First-principles data

1. tetragonal Ba₂GaNbO₆ [P4/mmm, No. 123]: evGW0@PBEsol calculated smallest direct gap 3.080 eV
2. rhombohedral RbRhS₂ [R3̄m, No. 166]: GGA-PBEsol shear modulus (Hill average) 39.25 GPa, Young's modulus (Hill average) 99.71 GPa, elastic constant C11 154.2 GPa, elastic constant C12 47.32 GPa, elastic constant C13 43.54 GPa
3. tetragonal ordered PbS₀.₄Se₀.₂Te₀.₄ [I4mm, No. 107], at 2 GPa: GGA-PBEsol volume 28.5 Å³/atom
4. tetragonal Hf₄MnCu [P4/mmm, No. 123], under uniaxial strain of +1% in the [100] direction: GGA-PBEsol volume 17.8 Å³/atom
5. rhombohedral SrIn₂SnO₆ [R3̄, No. 148]: r²SCAN+rVV10 mean electron mass 0.33 m_e
6. tetragonal UCd [P4/mmm, No. 123]: GGA-PBEsol (remark: without LO-TO splitting) top optical phonon 150 cm-1
7. tetragonal CuAl₈ [I4/mmm, No. 139], biaxially strained by +1% in the (001) plane: r²SCAN volume 15.6 Å³/atom
8. PtO2 [Pa-3], -1.2% biaxial strain in the (111) plane: r²SCAN volume 9.8 Å³/atom
9. rhombohedral LiRuS₃ [R3̄, No. 148]: r²SCAN volume 17.3 Å³/atom
10. orthorhombic Cd₃BeS₂Te₂ [Pmm2, No. 25]: GGA-PBEsol mean electron mass 0.11 m_e
11. rhombohedral ordered SnS₀.₂Te₀.₈ [R3m, No. 160], biaxially strained by +1% in the (112̄0) plane: SevenNet-l3i5 (machine-learned potential) volume 31.8 Å³/atom
12. tetragonal ZnOsPd₆ [P4/mmm, No. 123]: MACE-MPA-0 (machine-learned potential) elastic constant C44 90.61 GPa, Poisson's ratio (Hill average) 0.323, longitudinal speed of sound in a polycrystal 4.660 km/s, transverse speed of sound in a polycrystal 2.383 km/s, elastic Debye temperature 322.1 K
13. monoclinic Mg₂Pb₅S₅Se₂ [Cm, No. 8]: GGA-PBEsol hole mass (harmonic mean over directions) 0.254 m_e
14. VW4S9Te [R3m]: r²SCAN+D3(BJ) density of states within about 0.4 eV of the Fermi level 0.112 states/eV per atom, spin polarisation near the Fermi level -37.90 %, largest spin moment on one atom 0.986 μB
15. cubic xenon [Fm3̄m, No. 225], at 4 GPa: r²SCAN+D3(BJ) calculated band gap 6.82 eV; vs experiment: Xe (solid): band gap 9.3 eV (solid, at zero pressure)
16. triclinic Co₃RuNi₄Si₄ [P1̄, No. 2], biaxially strained by +2% in the (100) plane: HSE calculated band gap 0.00 eV
17. rhombohedral VB₃ [R3̄m, No. 166], under uniaxial strain of -0.8% in the [11̄00] direction: r²SCAN volume 7.7 Å³/atom
18. trigonal Ni₂CoCuIn₂ [P3m1, No. 156], biaxially strained by -3% in the (0001) plane: r²SCAN density of states within about 0.2 eV of the Fermi level 0.431 states/eV per atom, spin polarisation near the Fermi level -11.84 %, largest spin moment on one atom 1.419 μB
19. trigonal CuCoRhF₆ [P312, No. 149], spin-parallel state: HSE (remark: doubtful: differences from other cells or methods may come from unequal k-meshes, smearings or other settings) calculated band gap 1.55 eV
20. rhombohedral C₄F₆ [R3̄m, No. 166], biaxially strained by +3% in the (0001) plane: HSE06+D3 (remark: without LO-TO splitting) top optical phonon 2441 cm-1
21. Ta2Co2AlAs [Ama2]: HSE calculated band gap 1.21 eV
22. SrZrF6 [Fm-3m], on the lattice of SrTiF6: GGA-PBEsol (remark: doubtful) hole mass (harmonic mean over directions) 5.192 m_e
23. orthorhombic hafnium oxide [Pbca, No. 61]: GGA-PBEsol calculated band gap 4.29 eV; vs experiment: HfO2 (phase not stated): band gap 5.78 eV
24. TiAlO3 [R-3]: r²SCAN density of states within about 0.2 eV of the Fermi level 0.387 states/eV per atom, spin polarisation near the Fermi level 100 %, largest spin moment on one atom 0.857 μB